DFT results

rhombohedral GaLa₂Te in R3̄m by PBEsol -> ΔE_f -0.99 eV/atom
monoclinic ordered ZnSe₀.₆S₀.₂Te₀.₂ in Cm, biaxial ε_∥ = +1%, (001) plane by GLLB-SC -> computed direct gap E_g,dir 1.783 eV